Calculated properties

V4CrMn [P4/mmm] by HSE12s -> calculated electronic band gap 0.00 eV
monoclinic ordered Al₀.₇₅Ga₀.₂₅GeSe [Pm] by PBEsol+D3(BJ) -> CBM effective mass 0.12 mₑ
orthorhombic Zr₂HfSc [Pnma] by PBEsol -> density of states N(E) averaged over approximately EF ± 0.4 eV 1.019 states/eV per atom, shear modulus (VRH average) 48.82 GPa, E_VRH 124.5 GPa, Poisson's ratio νH in the Hill approximation 0.275, longitudinal sound speed in the polycrystalline material 4.564 km s⁻¹, speed of sound (shear waves, polycrystal) 2.543 km s⁻¹
tetragonal Al₄GaN₂P₃ [I4̄m2], (100) surface plane, t_film = 7.2 Å by r²SCAN -> surface energy σ 0.91 J/m²